Calculated properties

crystal, system, functional, remark, "formation energy of the added H (relative to H2 at 0 K, uncorrected) [eV]"
"short-circuited metal-insulator-metal stack (metal: Pt(111), insulator: wurtzite Al0.67Sc0.33N(0001))", "8 cation planes thick, ordered alloy with zigzag chains of the rarer cation, fcc Pt strained to fit the film, abrupt single-domain model, polarized from bottom to top, with one added H atom in the layer of cation plane 4 from the bottom, one per 55 Å², neutral cell", PBEsol with a finer k-mesh on r2SCAN+rVV10 geometries, not checked against measurements, 0.44